Simulation summary

Compound & Case & Theory & min. nonbonded d(Co···H), Co in adsorbate, H in surface [angstrom] & Largest Co-C bond length change, adsorbed minus free molecule [angstrom] & Maximum change in C–C bond length upon adsorption [angstrom] \\
\hline
CoCp(CO)2 adsorbed on hydroxylated α-Al2O3(0001), with 15.3 bridging OH per nm² & molecular adsorption, coverage 0.73 nm⁻² & r2SCAN+rVV10 & 2.60 & 0.040 & -0.021 \\